Simulation summary

Formula & Symmetry & System & Functional & Remark & Substitution energy [eV] \\
\hline
Y3AlO & R-3m & Sn on the Al site, 1 in 7 & HSE06 hybrid DFT & - & -0.44 \\
ScIBr & P21/m & Se on the Br site, 1 in 8 & r2SCAN+D3(BJ)+SOC & doubtful: it includes the strain energy of another functional's geometry & -0.47 \\
Nb2GaC MAX phase & P63/mmc & N on the C site, 1 in 8 & PET-MAD-S 1.6 (machine-learned potential) & - & -0.76 \\
Ca4NAsTe & Cmcm & S on the As site, 1 in 4 & r2SCAN meta-GGA & - & -0.27 \\
Cs2LiPO4 & Cmc21 & Pt on the Li site, 1 in 4 & AM05 & doubtful: it includes the strain energy of another functional's geometry & 6.05 \\
LaZr4Se8 & R-3m & Hf on the Zr site (site 2 of 2), 1 in 16 & PET-OMat-S (machine-learned potential) & - & 0.13 \\
Cs2Li2TiO4 & P-1 & As on the O site (site 2 of 4), 1 in 16 & r2SCAN meta-GGA & - & 5.13 \\
Cs2GeF2Cl4 & I4/mmm & Ga substituting for Ge, 1 in 4 & r2SCAN+rVV10 & - & 0.88 \\
Sc7CBr12 & R3 & I on the Br site (site 3 of 4), 1 in 24 & r2SCAN meta-GGA & - & 0.79 \\
Mo3C2Si & P63/mmc & Re on the Mo site (6-fold site), 1 in 24 & HSE06 hybrid DFT & - & 1.61 \\
ZrPdSi & Pnma & Nb on the Zr site, 1 in 8 & HSE06 hybrid DFT & doubtful: it includes the strain energy of another functional's geometry & 1.10 \\
Sb2Se2Te & R3m & As on the Se site (6-fold site), 1 in 14 & SevenNet-0+D3(BJ) (machine-learned potential) & - & 0.69 \\
Zn6S3Se2Te & Cm & Sb on the S site (site 2 of 3), 1 in 9 & DFT (PBEsol) & doubtful & 2.64 \\
Nb6CP2 & C2/m & Ti on the Nb site (14-fold site), 1 in 18 & MACE-MPA-0 (machine-learned potential) & - & -0.37 \\
Mg3Se2Te & Cc & As on the Te site, 1 in 8 & BEEF-vdW & doubtful: it includes the strain energy of another functional's geometry & 1.95 \\
ScPdCuSn & F-43m & Al substituting for Sn, 1 in 8 & r2SCAN meta-GGA & - & -0.28 \\
FrRbCu2Te2 & Cm & Ag substituting for Cu (site 1 of 2), 1 in 12 & r2SCAN meta-GGA & - & 0.06 \\
SnSb2Te4 & R-3m & Hf on the Sn site, 1 in 4 & r2SCAN+rVV10 & doubtful & -0.23 \\
Cd8S5SeTe2 & Pmm2 & Mn on the Cd site (site 1 of 6), 1 in 16 & vdW-DF2 & doubtful: it includes the strain energy of another functional's geometry & 0.14 \\
ordered inverse spinel Mg2TiO4 & - & vanadium on the Mg site (6-fold site), 1 in 8 & r2SCAN+D3(BJ) & - & 1.28 \\
WRuCu2Al6 & C2 & Au on the Cu site (14-fold site), 1 in 6 & HSE06 hybrid DFT & - & -0.47 \\
La2Zn4SnGe3 & C222 & In on the Ge site (4-fold site), 1 in 9 & optPBE-vdW & doubtful: it includes the strain energy of another functional's geometry & 0.05 \\
Ba2IrO4 & I4/mmm & F substituting for O (next to 1 Ir), 1 in 20 & r2SCAN meta-GGA & - & -1.63 \\
Sr5As3H & P63/mcm & P on the As site, 1 in 12 & SevenNet-l3i5 (machine-learned potential) & - & 0.18 \\
ZrIrPtZn & I-4m2 & Nb on the Zr site, 1 in 8 & BEEF-vdW & - & 1.02 \\
Ga2AlSb3 & Pmm2 & In on the Ga site (site 2 of 3), 1 in 8 & PBEsol+D3(BJ) & doubtful: it includes the strain energy of another functional's geometry & 0.24 \\
Pd2P2O7 & C2/c & Au substituting for Pd (site 2 of 2), 1 in 8 & vdW-DF-cx & doubtful: it includes the strain energy of another functional's geometry & 1.41 \\
MgLi3 & Pm-3m & Al on the Li site, 1 in 24 & HSE06 hybrid DFT & doubtful & -0.33 \\
Fe2Co3Pt3 & Pmmm & Cu on the Fe site, 1 in 8 & r2SCAN meta-GGA & doubtful & 0.77 \\
Ca2Pt3AlSi4 & C222 & Pd on the Pt site (4-fold site), 1 in 9 & HSE06 hybrid DFT & doubtful: it includes the strain energy of another functional's geometry & 0.35 \\
Sr2Cu3Ga4Ge & P-4m2 & Al on the Ge site, 1 in 4 & r2SCAN meta-GGA & - & -0.21 \\
YInSe3 & P3m1 & Te on the Se site (next to 1 In), 1 in 27 & HSE06+D3(BJ) & doubtful: it includes the strain energy of another functional's geometry & 0.88 \\